Computed values

Calculations on Sm₃Au₃Bi₄ in I4̄3d with Boltzmann equation in the hybrid HSE06 yield a ratio of largest to smallest principal lattice thermal conductivity at 300 K from the phonon Boltzmann equation at the HSE06 level of 1.00, a min. principal κL (300 K, BTE, HSE06) of 1.29 W/(m K), a mean phonon Γ/ω (HSE06, 300 K) of 1.5 % and an average lattice thermal conductivity at 300 K from the Boltzmann transport equation (HSE06) of 1.29 W/(m K). Calculations on Ca₃TaN₃ in Cmcm with r2SCAN yield a K0 of 88 GPa. With HSE06, we obtain for LiSrSb in Pnma a computed energy band gap of 1.18 eV. With r2SCAN+U, we obtain for BaFeF₄ in Cmc2₁ a theoretical density of 4.88 g/cc and a formation energy with respect to competing phases of -4 meV atom⁻¹. When it is measured, the density is 4.74 g/cm³. With AMSET without the carriers' screening of phonons (r2SCAN's bands fitted to HSE06's, with spin-orbit coupling), we obtain for TiGeTe4 in Cmc21 a fraction of hole scattering due to polar phonons in the pure crystal at 600 K of 90 %, a best-to-worst-axis S²σ ratio at 600 K from AMSET, at the hole concentration that maximises the best-axis S²σ of 63.9, an AMSET best-axis power factor S²σ at optimal hole doping at 600 K of 63.8 μW/(cm K²), a σ (p = 10¹⁹ cm⁻³, 600 K, AMSET) of 78 S/cm and a hole drift mobility μ computed using AMSET at a carrier density of 10¹⁹ cm⁻³ and 600 K of 48 cm2/V·s. Calculations on CuMg₂AlSe₄(110) in Pmn2₁ with r2SCAN yield a VBM depth below vacuum of 5.37 eV. With PBE0, we obtain for Ba2Hf3O8 in C2/m (remark: without LO-TO splitting) a highest Γ-point phonon frequency of 669 1/cm. With r2SCAN, we obtain for YTiO₃F in C2/m a max. principal κL (300 K, BTE, r2SCAN) of 6.09 W/(m K). With r2SCAN, we obtain for Ti₅As₃(021) in Pnma a surface energy per unit area of 1.52 J/m^2. Calculations on Zn₃Al₂Te₆ in R3 with at 0 K, r2SCAN yield a maximum clamped Pockels coefficient r^S of 3.85 pm/V, a highest ratio of constant-strain n³r to relative permittivity along the field of 7.53 pm/V and a clamped n³r along the optimal direction of 77.9 pm/V. With the Bethe-Salpeter equation for an X-ray absorption spectrum (on r2SCAN's bands), we obtain for wurtzite-derived Mg₂SbN₃ (remark: at one of N's 2 sites) a σ_abs at the first N K-edge XAS peak (BSE) of 1.73 Mb. Calculations on Ba₄O₃(100) in Pm3̄m with r2SCAN+rVV10 yield a surface energy per unit area of 0.41 J/m^2.